{"formula": "(11-20) GaAlO3 surface", "sg": "R3c", "case": "film thickness 4.9 Å", "xc": "PBE+D3(BJ)", "electron affinity [eV]": 4.56}
{"formula": "InSb", "case": "(100) film, about 14 Å thick, with Bi for the outermost Sb", "xc": "GGA-PBEsol", "mean distance to the nearest neighbour [Å]": 3.010, "height between the outermost atoms [Å]": 12.40, "distance from a replaced site to the nearest atom of the rest of the film [Å]": 3.027}